Computed values

SrCe4O9 (I-4, tetragonal) by DD-r²SCANH with spin-orbit coupling → DD-r2SCANH minimum direct gap minus fundamental gap 0.00 eV
SrEuTe2 (R-3m) by r2SCAN → max. atomic moment 6.92 μ_B, net magnetization 0.56 T, energy gain of the FM state over the most stable alternative spin configuration 1 meV per magnetic atom